Computed values

formula  symmetry  functional  density [g/cm³]  energy above competing phases [meV/atom]  cohesive energy [eV/atom]
Hg2SeCl2  I-4m2  r²SCAN  6.30  107  1.74